According to PET-OMat-S+D3(BJ) (machine-learned potential), MgCuAlTe$_3$ (space group Cm) has a lowest optical phonon frequency at Γ (imaginary shown as negative) of 39.77 1/cm.
At the PBEsol level, LaNiO$_6$Cl (space group P312) (remark: not the ground state) shows a lowest optical phonon frequency at Γ (imaginary shown as negative) of 121.8 1/cm.
According to r2SCAN+D3(BJ), ordered MoS$_{0.5}$Se$_{1.5}$ (space group P3m1) (+1.5% biaxial strain parallel to (0001)) has a lowest optical phonon frequency at Γ (imaginary shown as negative) of 27.03 1/cm.
According to EAM (force field), CoCu$_3$Pt$_4$ (space group P4/mmm) has a lowest optical phonon frequency at Γ (imaginary shown as negative) of 48.61 1/cm.
According to PET-MAD-S 1.6 (machine-learned potential), V$_2$ZrTaW$_4$Si$_4$ (space group Amm2) has a lowest optical phonon frequency at Γ (imaginary shown as negative) of 87.31 1/cm.
At the PBEsol level, Nb3W2 (space group C2/m) shows a lowest optical phonon frequency at Γ (imaginary shown as negative) of 119.6 1/cm.
According to MACE-MPA-0 (machine-learned potential), Pd2PtCd2O8 (space group C2/m) has a lowest optical phonon frequency at Γ (imaginary shown as negative) of 83.83 1/cm.
According to r²SCAN, CaAgAs2 (space group P4/nmm) (remark: doubtful: it relaxed to a cell whose proportions differ from the given one's by over 8%) has a lowest optical phonon frequency at Γ (imaginary shown as negative) of -254.8 1/cm.
According to HSE06+D3(BJ), C$_2$H$_{12}$F$_6$N$_6$Ti (space group C2/m) (pressurized to 4 GPa) has a lowest optical phonon frequency at Γ (imaginary shown as negative) of 44.39 1/cm.
According to optB88-vdW, RuF2Br2 (space group Cmmm) (remark: not the ground state) has a lowest optical phonon frequency at Γ (imaginary shown as negative) of 81.96 1/cm.
At the PET-OMat-S+D3(BJ) (machine-learned potential) level, ordered Cd$_{0.5}$Zn$_{0.5}$Se (space group P3m1) (-3.6% (0001) biaxial strain, out-of-plane dimension fixed) shows a lowest optical phonon frequency at Γ (imaginary shown as negative) of 27.53 1/cm.
According to SevenNet-l3i5 (machine-learned potential), BaSr$_3$Au$_4$Pb$_4$ (space group C2/m) has a lowest optical phonon frequency at Γ (imaginary shown as negative) of 26.75 1/cm.
According to MACE-MPA-0 (machine-learned potential), Eu$_2$NiCuAs$_2$ (space group P-6m2) has a lowest optical phonon frequency at Γ (imaginary shown as negative) of 66.35 1/cm.
At the MACE-MPA-0 (machine-learned potential) level, Mn2FePtNi2 (space group P4mm) shows a lowest optical phonon frequency at Γ (imaginary shown as negative) of 82.80 1/cm.
At the HSE06 level, La4BiAs2Te (space group P2/m) shows a lowest optical phonon frequency at Γ (imaginary shown as negative) of 64.49 1/cm.
At the PET-MAD-S 1.6 (machine-learned potential) level, AgAu$_4$PdSn$_2$ (space group Pmm2) shows a lowest optical phonon frequency at Γ (imaginary shown as negative) of 40.57 1/cm.